Simulation summary

amorphous mixed oxide of indium, gallium and zinc in the atomic proportions 2:1:2, O atom (bonded to 3 In and 1 Zn; 3.89 Å from the defect) at an O vacancy (charge +2; the missing O was bonded to 1 In, 1 Ga and 1 Zn; nearest metals Ga at 1.9 Å, Zn at 2.0 Å, In at 2.6 Å, Ga at 3.3 Å and Ga at 3.3 Å)
functional: HSE06 on r²SCAN geometries
remark: such values missed their lab check; a learned potential made the glass; includes a lasting rearrangement of the glass; the sign means little, as η is near 1
nuclear quadrupole coupling constant C_Q of ¹⁷O: 3.24 MHz

amorphous ternary oxide containing indium and zinc in a mole ratio of 2 to 1, O atom (bonded to 3 In and 1 Zn; 2.85 Å from the defect) at an O vacancy holding one H (charge +1; as H on metal; the missing O was bonded to 3 In and 1 Zn; nearest metals In at 2.0 Å, Zn at 2.2 Å, In at 2.2 Å, In at 2.7 Å and Zn at 3.3 Å)
functional: r2SCAN meta-GGA
remark: such values missed their lab check; a learned potential made the glass
nuclear quadrupole coupling constant C_Q of ¹⁷O: -3.58 MHz
electric field gradient asymmetry parameter: 0.72

amorphous mixed oxide of indium, gallium and zinc in the atomic proportions 2:3:1, O atom (bonded to 1 In, 2 Ga and 1 Zn; 2.72 Å from the defect) at interstitial H (charge -1; as H on metal; nearest metals In at 1.9 Å, In at 2.0 Å, Ga at 3.0 Å, Ga at 3.2 Å and In at 3.4 Å)
functional: LAK on r²SCAN geometries
remark: such values missed their lab check; a learned potential made the glass; the structure isn't a minimum in HSE06; usually not the lowest form at this charge; the sign means little, as η is near 1
nuclear quadrupole coupling constant C_Q of ¹⁷O: -2.77 MHz

amorphous Ga-Zn oxide (Ga:Zn = 1:5), O atom (bonded to 1 Ga and 2 Zn; 3.47 Å from the defect) at an O vacancy (charge +2; the missing O was bonded to 4 Zn; nearest metals Zn at 2.1 Å, Zn at 2.6 Å, Zn at 2.7 Å, Zn at 2.8 Å and Zn at 3.4 Å)
functional: LAK on r²SCAN geometries
remark: such values missed their lab check; a learned potential made the glass
nuclear quadrupole coupling constant C_Q of ¹⁷O: 4.76 MHz

amorphous mixed oxide of indium, gallium and zinc in the atomic proportions 1:4:1, O atom (bonded to 1 In, 1 Ga and 2 Zn at 1.81 to 2.27 Å), sample 4, generated by quenching, no defect introduced
functional: r²SCAN with semicore states
remark: such values missed their lab check; a learned potential made the glass
nuclear quadrupole coupling constant C_Q of ¹⁷O: 3.84 MHz

InGaZnO$_4$ (amorphous), O atom (bonded to 1 Ga and 2 Zn; 3.88 Å from the defect) at an O vacancy with one H 2.7 Å away (charge -1; as H on metal; the missing O was bonded to 1 In and 3 Zn; the metals nearest to the vacant site are In at 1.4 Å, Zn at 2.2 Å, Zn at 2.4 Å, Zn at 3.0 Å and In at 3.2 Å)
functional: LAK on r²SCAN geometries
remark: such values missed their lab check; a learned potential made the glass; metals trap two of the electrons, and in HSE06 such forms are almost never as stable as charge +1; includes a lasting rearrangement of the glass
nuclear quadrupole coupling constant C_Q of ¹⁷O: 4.50 MHz

amorphous ternary oxide containing indium and gallium in a mole ratio of 3 to 1, O atom (bonded to 3 In and 1 Ga; 3.03 Å from the defect) at an O vacancy (charge +2; the missing O was bonded to 2 In and 1 Ga; nearest metals Ga at 2.3 Å, In at 2.5 Å, In at 2.5 Å, Ga at 2.6 Å and In at 2.9 Å)
functional: LAK on r²SCAN geometries
remark: such values missed their lab check; a learned potential made the glass
nuclear quadrupole coupling constant C_Q of ¹⁷O: -3.35 MHz

amorphous ternary oxide containing gallium and zinc in a mole ratio of 1 to 1, O atom (bonded to 1 Ga and 3 Zn; 3.66 Å from the defect) at interstitial H (charge +1; as a hydroxyl; nearest metals Ga at 2.4 Å, Zn at 2.4 Å, Ga at 2.7 Å, Ga at 2.7 Å and Zn at 2.9 Å)
functional: LAK on r²SCAN geometries
remark: such values missed their lab check; a learned potential made the glass; includes a lasting rearrangement of the glass
nuclear quadrupole coupling constant C_Q of ¹⁷O: 2.42 MHz

amorphous mixed oxide of indium, gallium and zinc in the atomic proportions 1:1:4, O atom (bonded to 1 Ga and 3 Zn; 2.81 Å from the defect) at an O vacancy with one H 2.9 Å away (charge -1; as H on metal; the missing O was bonded to 4 Zn; the metals nearest to the vacant site are Zn at 1.1 Å, Zn at 1.6 Å, Zn at 2.2 Å, Zn at 3.2 Å and Zn at 3.3 Å)
functional: LAK on r²SCAN geometries
remark: such values missed their lab check; a learned potential made the glass; metals trap two of the electrons, and in HSE06 such forms are almost never as stable as charge +1; includes a lasting rearrangement of the glass
nuclear quadrupole coupling constant C_Q of ¹⁷O: -1.82 MHz

amorphous ternary oxide containing gallium and zinc in a mole ratio of 2 to 1, O atom (bonded to 3 Ga; 2.63 Å from the defect) at an O vacancy holding two H (charge +2; as one H on metal and a hydroxyl; the missing O was bonded to 2 Ga and 1 Zn; nearest metals Zn at 1.7 Å, Ga at 1.8 Å, Ga at 3.1 Å, Ga at 3.3 Å and Ga at 3.3 Å)
functional: r2SCAN meta-GGA
remark: such values missed their lab check; a learned potential made the glass; includes a lasting rearrangement of the glass
nuclear quadrupole coupling constant C_Q of ¹⁷O: 4.53 MHz
electric field gradient asymmetry parameter: 0.64

amorphous ternary oxide containing indium and zinc in a mole ratio of 5 to 1, O atom (bonded to 3 In and 1 Zn; 2.32 Å from the defect) at an O vacancy (charge 0; the missing O was bonded to 3 In; nearest metals In at 2.3 Å, In at 2.3 Å, In at 2.4 Å, In at 2.8 Å and In at 3.2 Å)
functional: LAK on r²SCAN geometries
remark: such values missed their lab check; a learned potential made the glass; the sign means little, as η is near 1
nuclear quadrupole coupling constant C_Q of ¹⁷O: -2.81 MHz

Ga$_2$O$_3$ (amorphous), O atom (bonded to 3 Ga at 1.87 to 1.90 Å), sample 7, generated by quenching, no defect introduced
functional: LAK on r²SCAN geometries
remark: such values missed their lab check; a learned potential made the glass
nuclear quadrupole coupling constant C_Q of ¹⁷O: 6.16 MHz

amorphous mixed oxide of indium, gallium and zinc in the atomic proportions 2:1:3, O atom (bonded to 2 In and 2 Zn; 2.54 Å from the defect) at interstitial H (charge -1; as H on metal; nearest metals In at 1.9 Å, In at 2.5 Å, In at 2.5 Å, Zn at 2.5 Å and Ga at 2.7 Å)
functional: LAK on r²SCAN geometries
remark: such values missed their lab check; a learned potential made the glass; usually not the lowest form at this charge
nuclear quadrupole coupling constant C_Q of ¹⁷O: 1.85 MHz

amorphous mixed oxide of indium, gallium and zinc in the atomic proportions 4:1:1, O atom (bonded to 3 In and 1 Zn at 2.04 to 2.36 Å), sample 6, generated by quenching, no defect introduced
functional: LAK on r²SCAN geometries
remark: such values missed their lab check; a learned potential made the glass
nuclear quadrupole coupling constant C_Q of ¹⁷O: 3.39 MHz

In$_2$O$_3$ (amorphous), O atom (bonded to 3 In; 2.86 Å from the defect) at interstitial H (charge -1; as a hydroxyl; nearest metals In at 2.6 Å, In at 2.7 Å, In at 2.8 Å, In at 2.8 Å and In at 2.9 Å)
functional: r2SCAN meta-GGA
remark: such values missed their lab check; a learned potential made the glass; metals trap two of the electrons, and in HSE06 such forms are almost never as stable as charge +1; includes a lasting rearrangement of the glass
nuclear quadrupole coupling constant C_Q of ¹⁷O: 2.35 MHz
electric field gradient asymmetry parameter: 0.64

amorphous ternary oxide containing indium and zinc in a mole ratio of 1 to 2, O atom (bonded to 2 In and 1 Zn; 3.92 Å from the defect) at an O vacancy holding two H (charge +2; as one H on metal and a hydroxyl; the missing O was bonded to 1 In and 3 Zn; nearest metals Zn at 1.7 Å, In at 1.9 Å, Zn at 2.2 Å, Zn at 2.7 Å and In at 3.3 Å)
functional: LAK on r²SCAN geometries
remark: such values missed their lab check; a learned potential made the glass
nuclear quadrupole coupling constant C_Q of ¹⁷O: 3.97 MHz

amorphous In-Ga-Zn oxide (In:Ga:Zn = 10:1:1), O atom (bonded to 3 In and 1 Ga; 3.19 Å from the defect) at an O vacancy holding two H (charge 0; as two H on metals; the missing O was bonded to 2 In and 1 Ga; nearest metals In at 1.8 Å, In at 2.1 Å, Ga at 2.9 Å, In at 3.2 Å and In at 3.5 Å)
functional: LAK on r²SCAN geometries
remark: such values missed their lab check; a learned potential made the glass; the sign means little, as η is near 1
nuclear quadrupole coupling constant C_Q of ¹⁷O: -4.20 MHz

amorphous ternary oxide containing indium and gallium in a mole ratio of 1 to 2, O atom (bonded to 3 Ga; 3.59 Å from the defect) at interstitial H (charge +1; as a hydroxyl; nearest metals Ga at 2.5 Å, Ga at 2.6 Å, Ga at 2.8 Å, Ga at 2.9 Å and In at 3.1 Å)
functional: HSE06 on r²SCAN geometries
remark: such values missed their lab check; a learned potential made the glass; includes a lasting rearrangement of the glass
nuclear quadrupole coupling constant C_Q of ¹⁷O: 5.50 MHz

amorphous In-Ga-Zn oxide (In:Ga:Zn = 3:2:1), O atom (bonded to 1 Ga and 3 Zn; 3.34 Å from the defect) at an O vacancy (charge +2; the missing O was bonded to 1 In and 2 Ga; nearest metals Ga at 1.7 Å, In at 2.3 Å, Ga at 2.9 Å, Ga at 3.0 Å and In at 3.5 Å)
functional: r2SCAN meta-GGA
remark: such values missed their lab check; a learned potential made the glass
nuclear quadrupole coupling constant C_Q of ¹⁷O: 3.79 MHz
electric field gradient asymmetry parameter: 0.46

amorphous ternary oxide containing indium and gallium in a mole ratio of 2 to 1, O atom (bonded to 1 In and 2 Ga at 1.89 to 2.13 Å), sample 6, generated by quenching, no defect introduced
functional: r²SCAN with semicore states
remark: such values missed their lab check; a learned potential made the glass
nuclear quadrupole coupling constant C_Q of ¹⁷O: 4.70 MHz

amorphous ternary oxide containing gallium and zinc in a mole ratio of 5 to 1, O atom (bonded to 2 Ga and 1 Zn; 3.07 Å from the defect) at interstitial H (charge -1; as a hydroxyl; nearest metals Ga at 2.5 Å, Ga at 2.5 Å, Ga at 2.5 Å, Zn at 2.6 Å and Ga at 3.2 Å)
functional: LAK on r²SCAN geometries
remark: such values missed their lab check; a learned potential made the glass; metals trap two of the electrons
nuclear quadrupole coupling constant C_Q of ¹⁷O: 5.17 MHz

amorphous mixed oxide of indium, gallium and zinc in the atomic proportions 1:3:2, O atom (bonded to 1 In and 2 Ga; 2.85 Å from the defect) at an O vacancy holding one H (charge +1; as H on metal; the missing O was bonded to 3 Ga; nearest metals Ga at 1.8 Å, Ga at 1.8 Å, Ga at 3.3 Å, Ga at 3.4 Å and Ga at 3.4 Å)
functional: r2SCAN meta-GGA
remark: such values missed their lab check; a learned potential made the glass
nuclear quadrupole coupling constant C_Q of ¹⁷O: 4.79 MHz
electric field gradient asymmetry parameter: 0.39

amorphous ternary oxide containing indium and zinc in a mole ratio of 1 to 1, O atom (of a hydroxyl; neighbours Zn at 1.99 Å (which has 4 O), Zn at 2.02 Å (5 O), Zn at 2.08 Å (4 O); H at 0.985 Å; 0.99 Å from the defect) at interstitial H (charge -1; as a hydroxyl; nearest metals In at 2.2 Å, Zn at 2.3 Å, Zn at 2.3 Å, Zn at 2.5 Å and Zn at 2.8 Å)
functional: r2SCAN meta-GGA
remark: such values missed their lab check; a learned potential made the glass; it may ionize in a larger cell; metals trap two of the electrons, and in HSE06 such forms are almost never as stable as charge +1
nuclear quadrupole coupling constant C_Q of ¹⁷O: -5.20 MHz
electric field gradient asymmetry parameter: 0.29

amorphous ternary oxide containing indium and gallium in a mole ratio of 1 to 5, O atom (bonded to 1 In and 2 Ga; 3.91 Å from the defect) at an O vacancy (charge +2; the missing O was bonded to 3 Ga; nearest metals Ga at 1.4 Å, Ga at 2.2 Å, Ga at 2.4 Å, Ga at 3.4 Å and Ga at 3.5 Å)
functional: LAK on r²SCAN geometries
remark: such values missed their lab check; a learned potential made the glass; the structure isn't a minimum in HSE06; includes a lasting rearrangement of the glass
nuclear quadrupole coupling constant C_Q of ¹⁷O: 4.66 MHz

amorphous mixed oxide of indium, gallium and zinc in the atomic proportions 5:1:6, O atom (bonded to 1 In and 3 Zn; 3.60 Å from the defect) at interstitial H (charge -1; as a hydroxyl; nearest metals Zn at 2.3 Å, Zn at 2.4 Å, Zn at 2.5 Å, In at 2.5 Å and Zn at 2.8 Å)
functional: r2SCAN meta-GGA
remark: such values missed their lab check; a learned potential made the glass; it may ionize in a larger cell; metals trap two of the electrons, and in HSE06 such forms are almost never as stable as charge +1
nuclear quadrupole coupling constant C_Q of ¹⁷O: 1.85 MHz
electric field gradient asymmetry parameter: 0.86

amorphous mixed oxide of indium, gallium and zinc in the atomic proportions 1:2:1, O atom (bonded to 2 Ga and 1 Zn; 2.92 Å from the defect) at an O vacancy (charge 0; the missing O was bonded to 1 In and 3 Ga; nearest metals Ga at 1.4 Å, In at 2.0 Å, Ga at 2.3 Å, Ga at 2.6 Å and Ga at 3.5 Å)
functional: LAK on r²SCAN geometries
remark: such values missed their lab check; a learned potential made the glass
nuclear quadrupole coupling constant C_Q of ¹⁷O: 5.39 MHz

amorphous mixed oxide of indium, gallium and zinc in the atomic proportions 1:1:2, O atom (bonded to 2 In and 2 Zn; 3.96 Å from the defect) at an O vacancy (charge +2; the missing O was bonded to 1 Ga and 2 Zn; nearest metals Zn at 2.4 Å, Zn at 2.5 Å, Ga at 3.0 Å, Zn at 3.1 Å and Ga at 3.3 Å)
functional: HSE06 on r²SCAN geometries
remark: such values missed their lab check; a learned potential made the glass
nuclear quadrupole coupling constant C_Q of ¹⁷O: -3.40 MHz

amorphous ternary oxide containing gallium and zinc in a mole ratio of 1 to 2, O atom (bonded to 1 Ga and 2 Zn; 3.24 Å from the defect) at an O vacancy holding one H (charge +1; as H on metal; the missing O was bonded to 1 Ga and 3 Zn; nearest metals Ga at 1.8 Å, Zn at 2.0 Å, Zn at 2.3 Å, Zn at 3.1 Å and Ga at 3.4 Å)
functional: r2SCAN meta-GGA
remark: such values missed their lab check; a learned potential made the glass; includes a lasting rearrangement of the glass
nuclear quadrupole coupling constant C_Q of ¹⁷O: 6.66 MHz
electric field gradient asymmetry parameter: 0.08

amorphous mixed oxide of indium, gallium and zinc in the atomic proportions 3:1:1, O atom (bonded to 1 In, 1 Ga and 1 Zn; 2.36 Å from the defect) at an O vacancy (charge +2; the missing O was bonded to 2 In and 1 Ga; nearest metals Ga at 2.1 Å, In at 2.2 Å, In at 2.3 Å, In at 3.2 Å and Zn at 3.3 Å)
functional: LAK on r²SCAN geometries
remark: such values missed their lab check; a learned potential made the glass; includes a lasting rearrangement of the glass
nuclear quadrupole coupling constant C_Q of ¹⁷O: 5.14 MHz

amorphous In-Ga oxide (In:Ga = 1:1), O atom (bonded to 1 In and 2 Ga; 2.92 Å from the defect) at an O vacancy holding one H (charge +1; as H on metal; the missing O was bonded to 1 In and 2 Ga; nearest metals Ga at 1.9 Å, Ga at 1.9 Å, In at 2.4 Å, In at 3.4 Å and Ga at 3.5 Å)
functional: LAK on r²SCAN geometries
remark: such values missed their lab check; a learned potential made the glass
nuclear quadrupole coupling constant C_Q of ¹⁷O: 4.94 MHz